Calculated properties

r2SCAN run on ScMg2Zn3 in P-3m1 finished: reflectance at 450 nm = 55 %, reflectance at 550 nm = 57 %, reflectance at 633 nm = 62 %, reflectance at 650 nm = 63 %
r2SCAN run on ZrNi in Pmma finished: reflectance at 450 nm = 43 %, reflectance at 550 nm = 50 %, reflectance at 633 nm = 52 %, reflectance at 650 nm = 53 %
r2SCAN run on Hf4C3N in Pm-3m finished: reflectance at 450 nm = 33 %, reflectance at 550 nm = 33 %, reflectance at 633 nm = 34 %, reflectance at 650 nm = 35 %
r2SCAN run on U₂AsON in P3m1 finished: reflectance at 450 nm = 36 %, reflectance at 550 nm = 36 %, reflectance at 633 nm = 34 %, reflectance at 650 nm = 33 %